First-principles data

crystal & space group & system & method & remark & f-orbital spin population in the atom's PAW sphere [electrons] \\
\hline
HfZrO4 & Pc & Sr-H pair (Sr_Hf–H_i), polar orthorhombic phase, Hf and Zr in alternate (001) planes, charge 0, spin 1/2, about C1 symmetry, nucleus: Sr with 8 O at 2.30 to 3.03 Å and 1 H at 2.81 Å, part of the defect, 2.32 Å from the atom with the most spin & HSE06 & this charge is never the stable one & 0.003 \\